monoclinic Zn2WO4 in C2/c | r²SCAN+U | a-axis lattice thermal conductivity κ_lat at 300 K (r2SCAN+U, phonon BTE) 1.73 W/(m·K) | lattice thermal conductivity along the b axis at 300 K (BTE, r2SCAN+U) 0.93 W/(m·K) | lattice thermal conductivity along the c axis at 300 K (BTE, r2SCAN+U) 2.25 W/(m·K) | r2SCAN+U Boltzmann-transport lattice thermal conductivity κl along the highest-κ direction at 300 K 2.32 W/(m·K) | r2SCAN+U BTE phonon MFP at 50% thermal conductivity accumulation at 300 K 13.1 nm | average κL at 300 K without isotope scattering (r2SCAN+U, phonon BTE) 1.67 W/(m·K)
trigonal MnHfCl6 in P-31c | r²SCAN+U+rVV10 (remark: without scattering by spins) | a-axis lattice thermal conductivity κ_lat at 300 K (r2SCAN+U, phonon BTE) 1.76 W/(m·K) | lattice thermal conductivity along the b axis at 300 K (BTE, r2SCAN+U) 1.76 W/(m·K) | lattice thermal conductivity along the c axis at 300 K (BTE, r2SCAN+U) 0.59 W/(m·K) | average κL at 300 K without isotope scattering (r2SCAN+U, phonon BTE) 1.38 W/(m·K) | lattice thermal conductivity along the most conductive direction at 300 K (dispersion-corrected r2SCAN+U) 1.8 W/(m·K)
LiVSiO4 in Cmcm | r²SCAN+U (remark: without scattering by spins) | a-axis lattice thermal conductivity κ_lat at 300 K (r2SCAN+U, phonon BTE) 17.90 W/(m·K) | lattice thermal conductivity along the b axis at 300 K (BTE, r2SCAN+U) 18.92 W/(m·K) | lattice thermal conductivity along the c axis at 300 K (BTE, r2SCAN+U) 18.25 W/(m·K) | r2SCAN+U Boltzmann-transport lattice thermal conductivity κl along the highest-κ direction at 300 K 18.92 W/(m·K) | average κL at 300 K without isotope scattering (r2SCAN+U, phonon BTE) 18.45 W/(m·K)
tetragonal CaMg30VO32 in P4/mmm | r²SCAN+U (remark: without scattering by spins) | a-axis lattice thermal conductivity κ_lat at 300 K (r2SCAN+U, phonon BTE) 29.33 W/(m·K) | lattice thermal conductivity along the b axis at 300 K (BTE, r2SCAN+U) 29.33 W/(m·K) | lattice thermal conductivity along the c axis at 300 K (BTE, r2SCAN+U) 28.45 W/(m·K) | r2SCAN+U Boltzmann-transport lattice thermal conductivity κl along the highest-κ direction at 300 K 29.33 W/(m·K) | average κL at 300 K without isotope scattering (r2SCAN+U, phonon BTE) 30.09 W/(m·K)
orthorhombic LaMnGaO5 in Pbam | r²SCAN+U (remark: without scattering by spins) | a-axis lattice thermal conductivity κ_lat at 300 K (r2SCAN+U, phonon BTE) 11.95 W/(m·K) | lattice thermal conductivity along the b axis at 300 K (BTE, r2SCAN+U) 13.18 W/(m·K) | lattice thermal conductivity along the c axis at 300 K (BTE, r2SCAN+U) 13.49 W/(m·K) | r2SCAN+U Boltzmann-transport lattice thermal conductivity κl along the highest-κ direction at 300 K 13.49 W/(m·K) | average κL at 300 K without isotope scattering (r2SCAN+U, phonon BTE) 12.96 W/(m·K)
monoclinic GaV3O8 in Cm | r²SCAN+U (remark: without scattering by spins) | a-axis lattice thermal conductivity κ_lat at 300 K (r2SCAN+U, phonon BTE) 3.17 W/(m·K) | lattice thermal conductivity along the b axis at 300 K (BTE, r2SCAN+U) 5.36 W/(m·K) | lattice thermal conductivity along the c axis at 300 K (BTE, r2SCAN+U) 2.35 W/(m·K) | r2SCAN+U Boltzmann-transport lattice thermal conductivity κl along the highest-κ direction at 300 K 5.36 W/(m·K) | average κL at 300 K without isotope scattering (r2SCAN+U, phonon BTE) 3.61 W/(m·K)
YMg30NiO32 in P4/mmm | r²SCAN+U (remark: without scattering by spins) | a-axis lattice thermal conductivity κ_lat at 300 K (r2SCAN+U, phonon BTE) 15.22 W/(m·K) | lattice thermal conductivity along the b axis at 300 K (BTE, r2SCAN+U) 15.22 W/(m·K) | lattice thermal conductivity along the c axis at 300 K (BTE, r2SCAN+U) 16.65 W/(m·K) | r2SCAN+U Boltzmann-transport lattice thermal conductivity κl along the highest-κ direction at 300 K 16.65 W/(m·K) | average κL at 300 K without isotope scattering (r2SCAN+U, phonon BTE) 16.02 W/(m·K)
rhombohedral YCr(BO3)2 in R-3 | r²SCAN+U (remark: without scattering by spins) | a-axis lattice thermal conductivity κ_lat at 300 K (r2SCAN+U, phonon BTE) 12.99 W/(m·K) | lattice thermal conductivity along the b axis at 300 K (BTE, r2SCAN+U) 12.99 W/(m·K) | lattice thermal conductivity along the c axis at 300 K (BTE, r2SCAN+U) 10.69 W/(m·K) | r2SCAN+U Boltzmann-transport lattice thermal conductivity κl along the highest-κ direction at 300 K 12.99 W/(m·K) | average κL at 300 K without isotope scattering (r2SCAN+U, phonon BTE) 12.33 W/(m·K)
orthorhombic Sr3Fe2O5 in Immm | r²SCAN+U (remark: without scattering by spins) | a-axis lattice thermal conductivity κ_lat at 300 K (r2SCAN+U, phonon BTE) 4.51 W/(m·K) | lattice thermal conductivity along the b axis at 300 K (BTE, r2SCAN+U) 6.87 W/(m·K) | lattice thermal conductivity along the c axis at 300 K (BTE, r2SCAN+U) 5.17 W/(m·K) | r2SCAN+U Boltzmann-transport lattice thermal conductivity κl along the highest-κ direction at 300 K 6.87 W/(m·K) | average κL at 300 K without isotope scattering (r2SCAN+U, phonon BTE) 5.53 W/(m·K)
monoclinic Ca3Mo2O7 in Cc | r²SCAN+U+rVV10 (remark: without scattering by spins) | a-axis lattice thermal conductivity κ_lat at 300 K (r2SCAN+U, phonon BTE) 4.41 W/(m·K) | lattice thermal conductivity along the b axis at 300 K (BTE, r2SCAN+U) 5.17 W/(m·K) | lattice thermal conductivity along the c axis at 300 K (BTE, r2SCAN+U) 5.81 W/(m·K) | average κL at 300 K without isotope scattering (r2SCAN+U, phonon BTE) 5.17 W/(m·K) | r2SCAN+U Boltzmann-transport lattice thermal conductivity κl along the highest-κ direction at 300 K 5.82 W/(m·K)
orthorhombic Ga2VO4 in Imma | r²SCAN+U (remark: without scattering by electrons or spins) | a-axis lattice thermal conductivity κ_lat at 300 K (r2SCAN+U, phonon BTE) 22.90 W/(m·K) | lattice thermal conductivity along the b axis at 300 K (BTE, r2SCAN+U) 22.98 W/(m·K) | lattice thermal conductivity along the c axis at 300 K (BTE, r2SCAN+U) 25.62 W/(m·K) | r2SCAN+U Boltzmann-transport lattice thermal conductivity κl along the highest-κ direction at 300 K 25.62 W/(m·K) | average κL at 300 K without isotope scattering (r2SCAN+U, phonon BTE) 24.04 W/(m·K)
tetragonal Ba3Fe2O6 in I4/mmm | r²SCAN+U (remark: without scattering by spins) | a-axis lattice thermal conductivity κ_lat at 300 K (r2SCAN+U, phonon BTE) 5.69 W/(m·K) | lattice thermal conductivity along the b axis at 300 K (BTE, r2SCAN+U) 5.69 W/(m·K) | lattice thermal conductivity along the c axis at 300 K (BTE, r2SCAN+U) 3.92 W/(m·K) | r2SCAN+U Boltzmann-transport lattice thermal conductivity κl along the highest-κ direction at 300 K 5.69 W/(m·K) | average κL at 300 K without isotope scattering (r2SCAN+U, phonon BTE) 5.11 W/(m·K)
CaCoF6 in R-3 | r²SCAN+U (remark: without scattering by spins) | a-axis lattice thermal conductivity κ_lat at 300 K (r2SCAN+U, phonon BTE) 1.54 W/(m·K) | lattice thermal conductivity along the b axis at 300 K (BTE, r2SCAN+U) 1.54 W/(m·K) | lattice thermal conductivity along the c axis at 300 K (BTE, r2SCAN+U) 2.20 W/(m·K) | r2SCAN+U Boltzmann-transport lattice thermal conductivity κl along the highest-κ direction at 300 K 2.20 W/(m·K) | average κL at 300 K without isotope scattering (r2SCAN+U, phonon BTE) 1.76 W/(m·K)
orthorhombic Mg2Ni3O5 in Immm | r²SCAN+U (remark: without scattering by spins) | a-axis lattice thermal conductivity κ_lat at 300 K (r2SCAN+U, phonon BTE) 32.10 W/(m·K) | lattice thermal conductivity along the b axis at 300 K (BTE, r2SCAN+U) 23.24 W/(m·K) | lattice thermal conductivity along the c axis at 300 K (BTE, r2SCAN+U) 28.35 W/(m·K) | r2SCAN+U Boltzmann-transport lattice thermal conductivity κl along the highest-κ direction at 300 K 32.10 W/(m·K) | average κL at 300 K without isotope scattering (r2SCAN+U, phonon BTE) 28.69 W/(m·K)
cubic barium nickel tungstate in Fm-3m | r²SCAN+U (remark: without scattering by spins) | a-axis lattice thermal conductivity κ_lat at 300 K (r2SCAN+U, phonon BTE) 6.21 W/(m·K) | lattice thermal conductivity along the b axis at 300 K (BTE, r2SCAN+U) 6.21 W/(m·K) | lattice thermal conductivity along the c axis at 300 K (BTE, r2SCAN+U) 6.21 W/(m·K) | r2SCAN+U Boltzmann-transport lattice thermal conductivity κl along the highest-κ direction at 300 K 6.21 W/(m·K) | average κL at 300 K without isotope scattering (r2SCAN+U, phonon BTE) 6.27 W/(m·K)
orthorhombic Ca3Cu2O5 in Immm | r²SCAN+U (remark: without scattering by spins) | a-axis lattice thermal conductivity κ_lat at 300 K (r2SCAN+U, phonon BTE) 7.49 W/(m·K) | lattice thermal conductivity along the b axis at 300 K (BTE, r2SCAN+U) 8.74 W/(m·K) | lattice thermal conductivity along the c axis at 300 K (BTE, r2SCAN+U) 6.03 W/(m·K) | r2SCAN+U Boltzmann-transport lattice thermal conductivity κl along the highest-κ direction at 300 K 8.74 W/(m·K) | average κL at 300 K without isotope scattering (r2SCAN+U, phonon BTE) 7.49 W/(m·K)
AlMoO4 in Cmmm | r²SCAN+U (remark: without scattering by spins) | a-axis lattice thermal conductivity κ_lat at 300 K (r2SCAN+U, phonon BTE) 23.32 W/(m·K) | lattice thermal conductivity along the b axis at 300 K (BTE, r2SCAN+U) 18.29 W/(m·K) | lattice thermal conductivity along the c axis at 300 K (BTE, r2SCAN+U) 23.88 W/(m·K) | r2SCAN+U Boltzmann-transport lattice thermal conductivity κl along the highest-κ direction at 300 K 23.88 W/(m·K) | average κL at 300 K without isotope scattering (r2SCAN+U, phonon BTE) 22.50 W/(m·K)
trigonal NiAs2O6 in P-31m | r²SCAN+U (remark: without scattering by spins) | a-axis lattice thermal conductivity κ_lat at 300 K (r2SCAN+U, phonon BTE) 26.07 W/(m·K) | lattice thermal conductivity along the b axis at 300 K (BTE, r2SCAN+U) 26.07 W/(m·K) | lattice thermal conductivity along the c axis at 300 K (BTE, r2SCAN+U) 15.09 W/(m·K) | r2SCAN+U Boltzmann-transport lattice thermal conductivity κl along the highest-κ direction at 300 K 26.07 W/(m·K) | average κL at 300 K without isotope scattering (r2SCAN+U, phonon BTE) 22.61 W/(m·K)
monoclinic chromium vanadate in C2/m | r²SCAN+U (remark: without scattering by spins) | a-axis lattice thermal conductivity κ_lat at 300 K (r2SCAN+U, phonon BTE) 7.89 W/(m·K) | lattice thermal conductivity along the b axis at 300 K (BTE, r2SCAN+U) 14.16 W/(m·K) | lattice thermal conductivity along the c axis at 300 K (BTE, r2SCAN+U) 5.98 W/(m·K) | r2SCAN+U Boltzmann-transport lattice thermal conductivity κl along the highest-κ direction at 300 K 14.16 W/(m·K) | average κL at 300 K without isotope scattering (r2SCAN+U, phonon BTE) 9.39 W/(m·K)
monoclinic Mn5O8 in C2/m | r²SCAN+U (remark: without scattering by spins) | a-axis lattice thermal conductivity κ_lat at 300 K (r2SCAN+U, phonon BTE) 10.89 W/(m·K) | lattice thermal conductivity along the b axis at 300 K (BTE, r2SCAN+U) 15.11 W/(m·K) | lattice thermal conductivity along the c axis at 300 K (BTE, r2SCAN+U) 16.39 W/(m·K) | r2SCAN+U Boltzmann-transport lattice thermal conductivity κl along the highest-κ direction at 300 K 16.48 W/(m·K) | average κL at 300 K without isotope scattering (r2SCAN+U, phonon BTE) 13.74 W/(m·K)
mullite-type YMn2O5 | r²SCAN+U (remark: without scattering by spins) | a-axis lattice thermal conductivity κ_lat at 300 K (r2SCAN+U, phonon BTE) 8.01 W/(m·K) | lattice thermal conductivity along the b axis at 300 K (BTE, r2SCAN+U) 11.02 W/(m·K) | lattice thermal conductivity along the c axis at 300 K (BTE, r2SCAN+U) 13.73 W/(m·K) | r2SCAN+U Boltzmann-transport lattice thermal conductivity κl along the highest-κ direction at 300 K 13.73 W/(m·K) | average κL at 300 K without isotope scattering (r2SCAN+U, phonon BTE) 10.96 W/(m·K)
double perovskite Ba2MnMoO6 in Fm-3m | r²SCAN+U (remark: without scattering by spins) | a-axis lattice thermal conductivity κ_lat at 300 K (r2SCAN+U, phonon BTE) 3.64 W/(m·K) | lattice thermal conductivity along the b axis at 300 K (BTE, r2SCAN+U) 3.64 W/(m·K) | lattice thermal conductivity along the c axis at 300 K (BTE, r2SCAN+U) 3.64 W/(m·K) | r2SCAN+U Boltzmann-transport lattice thermal conductivity κl along the highest-κ direction at 300 K 3.64 W/(m·K) | average κL at 300 K without isotope scattering (r2SCAN+U, phonon BTE) 3.66 W/(m·K)